Computed values

compound & space group & functional & theoretical band gap with SOC [eV] \\
\hline
BaPdPtGa5 & Imm2 & DFT (r2SCAN) & 0.00 \\